First-principles data

At the DFT (r2SCAN) level, the (0 1 1) facet of Er₂Pt₉Ga₃ in #15 shows a surface energy γ of 1.66 J m-2.
According to r2SCAN+rVV10, the (110) surface of Ba4HfBi4 in P-43n has a surface energy γ of 0.81 J m-2.
According to DFT (r2SCAN), the (010) surface of BeGeSi2As2 in Cmc21 has a surface energy γ of 0.51 J m-2.
According to DFT (r2SCAN), the (112) surface of Ta2Re in I4/mmm has a surface energy γ of 3.41 J m-2.
At the DFT (r2SCAN) level, the (110) surface of half-Heusler MgPtSb in F-43m shows a surface energy γ of 0.99 J m-2.
According to r2SCAN+rVV10, the (1 1̄ 1) facet of zirconium(II) bromide in #2 has a surface energy γ of 0.28 J m-2.
At the DFT (r2SCAN) level, the (1 1 1) facet of FrScTe₂ in #15 shows a surface energy γ of 0.27 J m-2.
According to DFT (PBEsol), the (1 0 7) facet of Pd₂Al₅ in #139 has a surface energy γ of 1.12 J m-2.